Computed values

Crystal  Space group  Method  Average spacing between neighboring layers [angstrom]
Se$_4$SnZr  P2/m, No. 10  PBE+D3(BJ)  5.971